Crystal & Symmetry & Functional & Remark & Magnetic moment [μB per atom] \\
\hline
Ti2CuHg & P4/nmm & DFT (r2SCAN) & the magnetic order is undecided & 0.00 \\